[rev-vdW-DF2] H abstraction from the hfac ligand, Rh(hfac)(CO)2* → Rh(CF3C(O)CC(CF3)O)(CO)2* + H*, on Zn-covered Rh(111) (15.9 nm⁻²), 1.57 nm² cell, hfac: hexafluoroacetylacetonate (remark: the barrier may be too high, as the path starts above the reactants' lowest state): C-H distance in the transition state (breaking bond) = 1.99 Å, magnitude of the transition state's imaginary frequency (rigid slab) = 685 cm-1, net Bader charge on the adsorbate in the transition state = -1.76 e, zero-point correction to the forward barrier = -0.29 eV
[rev-vdW-DF2] CH3CCHC* → CH2CCHC* + H* on Al/Cu-terminated θ-CuAl2(101): C-H distance in the transition state (breaking bond) = 1.69 Å, magnitude of the transition state's imaginary frequency (rigid slab) = 1049 cm-1, net Bader charge on the adsorbate in the transition state = -2.88 e, zero-point correction to the forward barrier = -0.17 eV